At the vdW-DF-C09 level, RuPt2Ni2Ga5 in P4mm (at 2 GPa) shows a DOS near EF (about ±0.2 eV) of 0.434 states/eV per atom.